Calculated properties

| crystal | case | functional | remark | result |
|---|---|---|---|---|
| hydroxylated α-cristobalite SiO2(101) with 4.9 single silanols per nm² | reaction O-Ni(C5H5)* + H2S → O-Ni(SH)* + CpH (co-reactant's ligand exchange; following O-H* + NiCp2 → O-Ni(C5H5)* + CpH; the grafted Ni is bonded to one O of the surface), cell cross-section 1.63 nm² parallel to the surface | HSE06-D3(BJ)//r2SCAN+rVV10 | r2SCAN+rVV10 missed its lab check on barriers; a spin crossing wasn't calculated; its electronic state is in doubt | activation barrier relative to the adsorbed state 1.38 eV |
| (110) surface of germanium with every outermost atom terminated by a single hydrogen atom | etch step (*Ge)(*GeH)2Ge(OCH3) + HF(g) → (*Ge)(*GeH)GeF(OCH3) + *GeH2 (HF breaking the Ge-Ge chain bond), computational cell spanning 1.36 nm² in the surface plane | HSE06-D3(BJ)//r2SCAN+rVV10 with a ωB97M-V cluster correction | r2SCAN+rVV10 missed its lab check on barriers | activation barrier relative to the adsorbed reactants 2.39 eV; transition state energy ETS referenced to the free reactants 1.96 eV; Ea (reverse) 1.38 eV |